Calculated properties

Formula, System, Method, Imaginary-mode wavenumber (magnitude) [cm-1], Rhodium–silicon interatomic distance for the additional bond joining the reactants [Å], Mayer bond order of the additional Rh–Si bond between the two reactants, q_Hirshfeld (first reactant fragment) [e]
RhCl(CO)₂ + Si₂H₆ → RhH(CO)₂ + SiH₃SiH₂Cl ligand-exchange transition state in the gas phase, "singlet pathway, elementary step 2 of 2", ωB97X-D3(BJ), 80, 2.53, 0.45, 0.08